We ran r²SCAN on Hg₆SSe₅ in R3, rhombohedral (in the Cd₆SSe₅ lattice) and found that its mean NN distance is 2.600 Å and its average nearest-neighbor distance at the 4-coordinate Hg site is 2.640 Å. When MoReTe4 in Cm (-1.5% uniaxial strain along [010], other dimensions held) is calculated with PBE+D3(BJ), the mean NN distance is 2.688 Å, the shortest Re–neighbor distance in the first coordination shell is 2.654 Å and the first-shell Re bond distance (max.) is 3.338 Å. When MnCoPtNi in Pmmm is calculated with GGA-PBEsol, the mean NN distance is 2.547 Å, the a-axis lattice constant is 3.587 Å, the b is 3.616 Å, the lattice constant c is 3.678 Å and the average nearest-neighbor distance at the 12-coordinate Mn site is 2.565 Å. We ran GGA-PBEsol on BaSnZr₂O₆ (barium tin zirconium oxide) in P4/mmm, tetragonal (in the BaSnTi₂O₆ lattice) and found that its mean NN distance is 2.127 Å and its average nearest-neighbor distance at the 6-coordinate Zr site is 1.970 Å. When SiTi in Fm3̄m, cubic (-1.5% equibiaxial strain in (001), other strain components zero) is calculated with GGA-PBE, the mean NN distance is 2.510 Å, the shortest Si–neighbor distance in the first coordination shell is 2.510 Å and the first-shell Si bond distance (max.) is 2.548 Å. We ran GGA-PBEsol on WSiC2 in P3m1 (+1.5% biaxial strain in the (0001) plane, other dimensions held) and found that its mean NN distance is 1.948 Å, its shortest W–neighbor distance in the first coordination shell is 1.975 Å and its first-shell W bond distance (max.) is 2.122 Å. We ran GGA-PBEsol on HfZrTi2O8 in Pmm2 (+4.5% shear strain between [001] and [010]) and found that its mean NN distance is 1.978 Å, its shortest Zr–neighbor distance in the first coordination shell is 2.022 Å and its first-shell Zr bond distance (max.) is 2.177 Å. We ran PBE+D3(BJ) on WMoTe₄ (tungsten molybdenum telluride) in P2₁/m, monoclinic (+1.5% [100]/[010] shear strain) and found that its mean NN distance is 2.735 Å, its shortest W–neighbor distance in the first coordination shell is 2.715 Å and its first-shell W bond distance (max.) is 2.871 Å. We ran GGA-PBEsol on ScNiBi in F-43m (on the lattice of YNiBi) and found that its mean NN distance is 2.767 Å and its average nearest-neighbor distance at the 4-coordinate Sc site is 2.767 Å. When B₈N₇P in Pm, monoclinic (under uniaxial strain of +1.6% in the [010] direction, other dimensions fixed) is calculated with GGA-PBEsol, the mean NN distance is 1.584 Å, the shortest P–neighbor distance in the first coordination shell is 1.777 Å and the first-shell P bond distance (max.) is 1.846 Å. We ran GGA-PBEsol on Sr₂RuSnO₆ (strontium ruthenium tin oxide) in C2/m, monoclinic (+4.5% [010]/[001] shear strain) and found that its mean NN distance is 2.094 Å, its shortest Sn–neighbor distance in the first coordination shell is 2.036 Å and its first-shell Sn bond distance (max.) is 2.099 Å. We ran GGA-PBEsol on CaCd2P2 in P-3m1 (+1.6% uniaxial strain along [11-20], other dimensions held) and found that its mean NN distance is 2.679 Å, its shortest Cd–neighbor distance in the first coordination shell is 2.608 Å and its first-shell Cd bond distance (max.) is 3.137 Å. We ran GGA-PBE on InGaSc₂N₄ (indium gallium scandium nitride) in P3m1, trigonal (in the InGaAl₂N₄ lattice) and found that its mean NN distance is 1.966 Å and its average nearest-neighbor distance at the 4-coordinate Sc site is 1.995 Å. We ran r²SCAN on Hf₃TaSi₈ (hafnium tantalum silicide) in C222, orthorhombic (in the Ti₃TaSi₈ lattice) and found that its mean NN distance is 2.517 Å and its average nearest-neighbor distance at the 10-coordinate Hf site is 2.687 Å. We ran GGA-PBE on Mn₃Ir intermetallic in P6₃/mmc, hexagonal (+3.6% [11̄00]/[0001] shear strain) and found that its mean NN distance is 2.444 Å, its shortest Ir–neighbor distance in the first coordination shell is 2.530 Å and its first-shell Ir bond distance (max.) is 2.607 Å. We ran PBE+D3(BJ) on BiSbTe₃ in R3m, rhombohedral (+6.75% [112̄0]/[11̄00] shear strain) and found that its mean NN distance is 3.029 Å, its shortest Sb–neighbor distance in the first coordination shell is 2.972 Å and its first-shell Sb bond distance (max.) is 3.184 Å. We ran r²SCAN on O₄SiSn in Cmmm, orthorhombic (+4.5% [001]/[010] shear strain) and found that its mean NN distance is 1.821 Å, its shortest Sn–neighbor distance in the first coordination shell is 2.013 Å and its first-shell Sn bond distance (max.) is 2.070 Å. We ran rVV10 on SSeSn₂Te₂ in Cm, monoclinic (in the Mo₂SSeTe₂ lattice) and found that its mean NN distance is 2.714 Å and its average nearest-neighbor distance at the 6-coordinate Sn site is 2.957 Å. We ran GGA-PBE on Fe₄CoNi intermetallic in Amm2, orthorhombic (+0.75% [010]/[100] shear strain) and found that its mean NN distance is 2.454 Å, its shortest Co–neighbor distance in the first coordination shell is 2.447 Å and its first-shell Co bond distance (max.) is 2.901 Å. When YInAl₂O₆ (yttrium indium aluminum oxide) in P3̄m1, trigonal (in the ScInAl₂O₆ lattice) is calculated with GGA-PBEsol, the mean NN distance is 1.907 Å and the average nearest-neighbor distance at the 6-coordinate Y site is 2.179 Å. When Ta₂WMoAl₁₂ intermetallic in Pmmm, orthorhombic (+1.5% [001]/[010] shear strain) is calculated with GGA-PBEsol, the mean NN distance is 2.695 Å, the shortest W–neighbor distance in the first coordination shell is 2.694 Å and the first-shell W bond distance (max.) is 2.834 Å. We ran GGA-PBE on Sr₂MoO₄ (strontium molybdenum oxide) in I4/mmm, tetragonal (in the Sr₂VO₄ lattice) and found that its mean NN distance is 2.096 Å and its average nearest-neighbor distance at the 6-coordinate Mo site is 1.976 Å. When a nanosheet of SSeZr (under an in-plane biaxial strain of +1%) is calculated with GGA-PBEsol, the mean NN distance is 2.594 Å, the z_max − z_min of the atomic positions is 2.990 Å, the shortest Zr–neighbor distance in the first coordination shell is 2.547 Å and the first-shell Zr bond distance (max.) is 2.688 Å. When B2 AlSc (+4.5% equibiaxial strain in (111), other strain components zero) is calculated with GGA-PBEsol, the mean NN distance is 2.897 Å, the shortest Sc–neighbor distance in the first coordination shell is 2.897 Å and the first-shell Sc bond distance (max.) is 3.013 Å.